Computed values

We ran DFT (r2SCAN) on fluorite-type NiSi2 and found that its exothermicity of the reaction with Mg(s) is 0.33 eV per Mg atom and its mass of Mg taken up in step 1 relative to initial sample mass is 7.1 %. We ran a dielectric-dependent hybrid with spin–orbit coupling on LaScO3/LaLuO3, coherently strained to (001)-oriented Ba0.5Sr0.5ZrO3 and found that its valence band offset of LaScO3 with respect to LaLuO3 is -0.218 eV, its calculated band gap E_g of LaScO3 is 5.98 eV and its calculated band gap E_g of LaLuO3 is 6.60 eV.